formula & system & theory & remark & log10 of an upper bound on the total one-step unimolecular decomposition rate in s⁻¹ (100 °C) & log10 of an upper bound on the total one-step unimolecular decomposition rate in s⁻¹ (200 °C) & log10 of an upper bound on the total one-step unimolecular decomposition rate in s⁻¹ (300 °C) & log10 of an upper bound on the total one-step unimolecular decomposition rate in s⁻¹ (400 °C) & temperature at which an upper bound on the total one-step unimolecular decomposition rate reaches 0.01 s⁻¹ [°C] \\
\hline
gaseous Al(N(CH3)2)2(MeCp) & 10 Pa partial pressure, N$_{2}$ buffer gas at 100 Pa & unimolecular rate theory on r²SCAN-D4//PBE0-D3(BJ) & the same calculation in ωB97M-V missed its lab check on main-group rates & -9.8 & -4.9 & -1.4 & 1.4 & 280 \\
gaseous WOCl4 & 10 Pa partial pressure, N$_{2}$ buffer gas at 100 Pa & unimolecular rate theory on ωB97M(2)//PBE0-D3(BJ) & the same calculation in ωB97M-V missed its lab check on main-group rates & -21.6 & -13.5 & -8.5 & -5.1 & 540 \\
gaseous RhF6 & 10 Pa partial pressure, N$_{2}$ buffer gas at 100 Pa & unimolecular rate theory on ωB97M-V//PBE0-D3(BJ) & this method missed its lab check on main-group rates; faster routes may be missing & -5.1 & -1.2 & 1.2 & 2.8 & 175 \\
gaseous cyclo[C(CH2CH3)CH2CH2CH2CH] & 10 Pa partial pressure, N$_{2}$ buffer gas at 100 Pa & unimolecular rate theory on CCSD(T)//PBE0-D3(BJ) & the same calculation in ωB97M-V missed its lab check on main-group rates; faster routes may be missing & -22.2 & -14.7 & -9.4 & -5.3 & 505 \\
gaseous TiBr4 & 10 Pa partial pressure, N$_{2}$ buffer gas at 100 Pa & unimolecular rate theory on ωB97M-V//PBE0-D3(BJ) & this method missed its lab check on main-group rates; unsure, as CCSD(T) disagrees & -21.2 & -13.8 & -9.1 & -5.9 & 590 \\
gaseous Ru(C6H6)(chd) & 10 Pa in 100 Pa of N2, chd: 1,3-cyclohexadiene & unimolecular rate theory on r²SCAN-D4//PBE0-D3(BJ) & the same calculation in ωB97M-V missed its lab check on main-group rates; faster routes may be missing & -24.0 & -15.0 & -9.1 & -5.0 & 500 \\
gaseous Ru(cymene)(chd) & 10 Pa in 100 Pa of N2, chd: 1,3-cyclohexadiene, cymene: p-cymene & unimolecular rate theory on ωB97M-V//PBE0-D3(BJ) & this method missed its lab check on main-group rates; faster routes may be missing; unsure, as CCSD(T) disagrees & -23.1 & -13.9 & -7.8 & -3.6 & 450 \\
gaseous Pt(CH2CHCH2)2 & 10 Pa partial pressure, N$_{2}$ buffer gas at 100 Pa & unimolecular rate theory on ωB97M(2)//PBE0-D3(BJ) & the same calculation in ωB97M-V missed its lab check on main-group rates & -20.2 & -11.7 & -6.2 & -2.3 & 410 \\
gaseous CH3NHCN & 10 Pa partial pressure, N$_{2}$ buffer gas at 100 Pa & unimolecular rate theory on PBE0-D3(BJ) & the same calculation in ωB97M-V missed its lab check on main-group rates; faster routes may be missing & -25.4 & -16.6 & -11.0 & -7.1 & 620 \\
gaseous CHCOH & 10 Pa partial pressure, N$_{2}$ buffer gas at 100 Pa & unimolecular rate theory on r²SCAN-D4//PBE0-D3(BJ) & the same calculation in ωB97M-V missed its lab check on main-group rates; faster routes may be missing & -22.6 & -15.3 & -10.6 & -7.3 & 670 \\
gaseous CH3CH(CH3)NH2 & 10 Pa partial pressure, N$_{2}$ buffer gas at 100 Pa & unimolecular rate theory on CCSD(T)//PBE0-D3(BJ) & the same calculation in ωB97M-V missed its lab check on main-group rates & -27.2 & -18.3 & -11.9 & -7.3 & 565 \\
gaseous TaI5 & 10 Pa partial pressure, N$_{2}$ buffer gas at 100 Pa & unimolecular rate theory on ωB97M(2)//PBE0-D3(BJ) & the same calculation in ωB97M-V missed its lab check on main-group rates & -9.1 & -3.8 & -0.7 & 1.2 & 255 \\
gaseous Hacac & 10 Pa in 100 Pa of N2, Hacac: acetylacetone (enol) & unimolecular rate theory on ωB97M-V//PBE0-D3(BJ) & this method missed its lab check on main-group rates; faster routes may be missing & -34.2 & -23.0 & -15.7 & -10.6 & 680 \\
gaseous CH3CH(CH3)CHC(CH3)CH3 & 10 Pa partial pressure, N$_{2}$ buffer gas at 100 Pa & unimolecular rate theory on PBE0-D3(BJ) & the same calculation in ωB97M-V missed its lab check on main-group rates; faster routes may be missing & -20.7 & -12.3 & -6.7 & -2.8 & 425 \\
gaseous ScCp2Cl & 10 Pa partial pressure, N$_{2}$ buffer gas at 100 Pa & unimolecular rate theory on PBE0-D3(BJ) & the same calculation in ωB97M-V missed its lab check on main-group rates; faster routes may be missing & -38.2 & -24.1 & -15.6 & -10.2 & 650 \\
gaseous Ru(MeCp)2 & 10 Pa in 100 Pa of N2 & unimolecular rate theory on CCSD(T)//PBE0-D3(BJ) & the same calculation in ωB97M-V missed its lab check on main-group rates & -37.3 & -25.8 & -18.3 & -13.1 & 785 \\